[DFT (PBE)] EuLu3Al4 (I4/mmm): theoretical density = 7.18 g cm⁻³, signed distance to the hull of all other phases (positive above) = 33 meV atom⁻¹, cohesive energy = 3.87 eV/atom, DOS(E_F) = 0.56 per eV per atom
[HSEsol] Rb2Hg2Te3 (I4/mmm), spin polarisation off: theoretical density = 6.41 g cm⁻³
[r2SCAN meta-GGA] VMoCr2Ge (R3m): theoretical density = 7.95 g cm⁻³, cohesive energy = 4.35 eV/atom, DOS(E_F) = 0.052 per eV per atom
[r²SCAN+U] SrLaCoO4 (C2/m): theoretical density = 6.36 g cm⁻³, signed distance to the hull of all other phases (positive above) = -31 meV atom⁻¹
[r2SCAN meta-GGA] Re6Co6Si (R-3m): theoretical density = 15.87 g cm⁻³, signed distance to the hull of all other phases (positive above) = 45 meV atom⁻¹, cohesive energy = 6.06 eV/atom, DOS(E_F) = 0.74 per eV per atom
[r2SCAN meta-GGA] KPrO2 (R-3m): theoretical density = 4.86 g cm⁻³, signed distance to the hull of all other phases (positive above) = -118 meV atom⁻¹
[r2SCAN meta-GGA] Cs3PtF (Cmcm): theoretical density = 5.79 g cm⁻³, signed distance to the hull of all other phases (positive above) = 52 meV atom⁻¹, cohesive energy = 2.90 eV/atom
[r2SCAN meta-GGA] RbK2AlF6 (Fm-3m): theoretical density = 2.99 g cm⁻³, signed distance to the hull of all other phases (positive above) = 73 meV atom⁻¹, cohesive energy = 4.50 eV/atom
[DFT (PBEsol)] Pb6Te5I2 (C2/m): theoretical density = 7.59 g cm⁻³
[r2SCAN meta-GGA] MnAlSb2O6 (P1): theoretical density = 4.58 g cm⁻³, signed distance to the hull of all other phases (positive above) = 32 meV atom⁻¹, cohesive energy = 4.92 eV/atom
[r²SCAN+U] MnSO4 (I4_1/amd): theoretical density = 3.76 g cm⁻³; vs expt.: MnSO4 (α, Cmcm): density = 3.47 g/cm³ (X-ray density, from lattice constants)
[r²SCAN+rVV10] LiTaOCl4 (C2/c): theoretical density = 3.96 g cm⁻³, signed distance to the hull of all other phases (positive above) = 40 meV atom⁻¹, cohesive energy = 4.64 eV/atom